Simulation summary

Crystal & System & Functional & Remark & Optical effective mass of the holes [m_e] & Unscreened plasma energy [eV] \\
\hline
4H-SiC (P63mc) doped with aluminum to 1.0×10²¹ cm⁻³ (2.08% of the silicon sites) & periodic array of neutral dopants, site beside 4 C (hexagonal), at the undoped r2SCAN lattice, site symmetry 3m, no spin-orbit coupling & TASK on r2SCAN geometries & the same calculation in HSE06 missed its lab check; another form is close in energy, and other methods may prefer it & 1.11 & 1.12 \\